First-principles data

At the hybrid DFT (HSE06) level, TiO2(B) [C2/m] (-0.5% uniaxial strain along [010]) shows a theoretical band gap of 4.40 eV. As measured, TiO2 (TiO2 (B), C2/m) has a band gap of 3.0 eV (n-type).

According to DFT (r2SCAN), ScZrRhCu [F4̄3m, no. 216] (12 GPa) has a cell volume per atom of 15.9 A^3/atom.